{"formula": "marcasite-type ruthenium diantimonide", "case": "neutral Ru-site vacancy, Ru-rich", "xc": "r²SCAN", "unrelaxed formation energy [eV]": 2.44, "change of net moment [μB]": 0.0}
{"formula": "InSb2Te4", "sg": "R-3m", "case": "neutral Sb-site vacancy, Sb-rich", "xc": "r2SCAN+rVV10", "unrelaxed formation energy [eV]": 0.81}